* gas-phase ligand exchange CrO2Cl2 + Al(N(CH3)2)3 → CrO2(N(CH3)2)Cl + Al(N(CH3)2)2Cl: ωB97X-D3(BJ) Cr-N distance (new bond in the first product) 1.75 Å, Cr-N Mayer bond order (new bond in the first product) 1.11, Hirshfeld charge on the Cr in the first product 0.68 e, Al-Cl distance (new bond in the second product) 2.10 Å, Al-Cl Mayer bond order (new bond in the second product) 1.13, Hirshfeld charge on the Al in the second product 0.57 e